[r²SCAN] Sc4Sn3Ge (Pmm2), with the lattice vectors of Sc4Ga3Ge: average nearest-neighbour interatomic distance = 2.730 Å, average distance from the Sn site to its 9 nearest neighbors = 2.867 Å
[r²SCAN] MoRu5 (Cmmm): DOS within ~0.2 eV of E_F = 1.069 states/eV per atom
[r²SCAN] FeMnNi3 (Cmcm), at 10 GPa: magnetic moment = 1.76 μ_B/atom
[PBEsol] CuSc4MnSe8 (R3m): formation enthalpy = -1.23 eV/atom